Simulation summary

- low-density non-crystalline InGaZnO4 (mass density 5.24 g/cm³), O atom (neighbours Zn at 1.97 Å (which has 5 O), In at 2.06 Å (5 O), In at 2.06 Å (5 O)), defect-free, quenched sample 2, 1 eV broadening, energy scale calibrated to ZnO's measured peak: r2SCAN with a full core hole (remark: not checked against measurements; a learned potential made the glass) O K-edge XANES peak height (absolute cross section, peak 1 of 5) 0.77 Mb, O K-edge absorption cross section at the 2nd of 5 peaks 0.76 Mb, O K-edge XAS peak height (absolute cross section, 3rd of 5 peaks) 0.75 Mb, O K-edge NEXAFS peak height (absolute cross section, 4th of 5 peaks) 0.61 Mb, O K-edge NEXAFS peak height (absolute cross section, 5th of 5 peaks) 0.38 Mb